Calculated properties

* tetragonal TaSn2 in #140: r²SCAN interband ε2 (0.5 eV) 37, interband ε2 (0.75 eV) 31, interband ε2 (1 eV) 28, interband ε2 (1.25 eV) 25, interband ε2 (1.5 eV) 21, interband ε2 (2 eV) 18
* Co3GaGe2 in P6/mmm: r²SCAN interband ε2 (0.5 eV) 88, interband ε2 (0.75 eV) 44, interband ε2 (1 eV) 31, interband ε2 (1.25 eV) 26, interband ε2 (1.5 eV) 19, interband ε2 (2 eV) 14
* tetragonal Ir3Zn in #139: r²SCAN interband ε2 (0.5 eV) 51, interband ε2 (0.75 eV) 67, interband ε2 (1 eV) 59, interband ε2 (1.25 eV) 52, interband ε2 (1.5 eV) 48, interband ε2 (2 eV) 36
* rhombohedral Mg6PdPt in #166: r²SCAN interband ε2 (3 eV) 8.2, interband ε2 (5 eV) 2.9
* orthorhombic Mn3Al in #47: r²SCAN interband ε2 (0.5 eV) 56, interband ε2 (0.75 eV) 32, interband ε2 (1 eV) 40, interband ε2 (1.25 eV) 37, interband ε2 (1.5 eV) 35, interband ε2 (2 eV) 22
* orthorhombic PdPt3As in #63: r²SCAN interband ε2 (0.5 eV) 84, interband ε2 (0.75 eV) 50, interband ε2 (1 eV) 37, interband ε2 (1.25 eV) 31, interband ε2 (1.5 eV) 22, interband ε2 (2 eV) 18
* trigonal Ta3V2W4 in #164: r²SCAN interband ε2 (3 eV) 19, interband ε2 (5 eV) 24
* tetragonal Sc2ZrInB in #123: r²SCAN interband ε2 (3 eV) 17, interband ε2 (5 eV) 10
* Sr2AgAu3Bi4 in P-4m2: r2SCAN+rVV10 interband ε2 (0.5 eV) 19, interband ε2 (0.75 eV) 11, interband ε2 (1 eV) 19, interband ε2 (1.25 eV) 20, interband ε2 (1.5 eV) 19, interband ε2 (2 eV) 20
* orthorhombic CaAg6Au6 in #71: r²SCAN interband ε2 (3 eV) 5.4, interband ε2 (5 eV) 4.8
* rhombohedral Fe6Si in #166: r²SCAN interband ε2 (0.5 eV) 60, interband ε2 (0.75 eV) 41, interband ε2 (1 eV) 30, interband ε2 (1.25 eV) 25, interband ε2 (1.5 eV) 21, interband ε2 (2 eV) 18
* orthorhombic GeAsTe2 in #47: r2SCAN+rVV10 interband ε2 (0.5 eV) 108, interband ε2 (0.75 eV) 69, interband ε2 (1 eV) 101, interband ε2 (1.25 eV) 60, interband ε2 (1.5 eV) 37, interband ε2 (2 eV) 21
* cubic V3Ga2N in #213: r²SCAN interband ε2 (3 eV) 14, interband ε2 (5 eV) 12
* Cm2SiAt2 in P-3m1: r2SCAN+rVV10 interband ε2 (0.5 eV) 7.8, interband ε2 (0.75 eV) 4.9, interband ε2 (1 eV) 5.2, interband ε2 (1.25 eV) 7.3, interband ε2 (1.5 eV) 5.4, interband ε2 (2 eV) 3.6
* tetragonal Ca3HfPt4 in #123: r²SCAN interband ε2 (0.5 eV) 34, interband ε2 (0.75 eV) 44, interband ε2 (1 eV) 76, interband ε2 (1.25 eV) 38, interband ε2 (1.5 eV) 21, interband ε2 (2 eV) 12
* tetragonal Ca5Pd2Bi in #140: r²SCAN interband ε2 (3 eV) 8.9, interband ε2 (5 eV) 4.9